With r2SCAN+rVV10, we obtain for neutral interstitial Cr in CrTlC₂O₆ (R3̄, rhombohedral) (30-atom supercell) a total spin moment per cell of 15 μB and a max. atomic spin moment ms of 3.626 μB.

With HISS, we obtain for a substitutional Fe impurity at the Bi site in bismuth oxytelluride (I4/mmm, tetragonal) (substitution level 1/10) a total spin moment per cell of 3.219 μB and a max. atomic spin moment ms of 3.519 μB.